According to PET-MAD-S 1.6+D3(BJ) (machine-learned potential), ordered InP0.25As0.5Sb0.25 (P3m1) (P3m1 chemical order, 40% hetero-pairs) has an average volume per atom of 28.8 Å³ per atom. According to GW (G0W0@PBE), wurtzite AlN has a computed VBM–CBM gap of 5.87 eV. In the lab, it shows a band gap of 6.2 eV (2H, 300 K). According to MS2, VPt2Se4Te2 (P-3m1) (at 6 GPa) has a computed VBM–CBM gap of 0.00 eV. At the LDA level, Pd2AuIn (Fm-3m) (at 10 GPa) shows an electronic density of states near the Fermi level (within about 0.2 eV) of 0.355 states/eV per atom and an average v_F of 9.485 10⁵ m/s. At the PBE level, ordered NiS0.5Se0.5 (P-6m2) (at 4.5 GPa) shows an electronic density of states near the Fermi level (within about 0.2 eV) of 0.601 states/eV per atom and an average v_F of 3.855 10⁵ m/s. At the r2SCAN level, gamma-CuTi-type TiAg (-0.8% biaxial strain parallel to (110)) shows a lattice constant a of 2.904 Å, a unit-cell edge length c of 8.084 Å, a volumetric mass density of 7.587 g/cm3, an average nearest-neighbor distance of 2.833 Å, a min. Ag–1NN distance of 2.892 Å and a d_max from Ag to its first coordination shell of 2.931 Å. In experiments on unstrained TiAg (tP4, P4/nmm), a = 4.11 Å. According to PBEsol, KYSi2O6 (P4/mmm) (at 4 GPa) has an average volume per atom of 9.2 Å³ per atom. At the HSE06 level, CuPt-type In0.5Ga0.5As shows a computed VBM–CBM gap of 0.21 eV. Measurements on In0.5Ga0.5As (alloy, F-43m) find a band gap of 0.75 eV.